DFT results

Task: estimate the r2SCAN meta-GGA result for Ba2MgH6 (barium magnesium hydride) in P-3m1.
Answer: mean atomic volume 14.1 Å³/atom

Task: estimate the DFT-LDA result for ordered CoSi0.75Ge1.25 in P-43m.
Answer: computed band gap 0.00 eV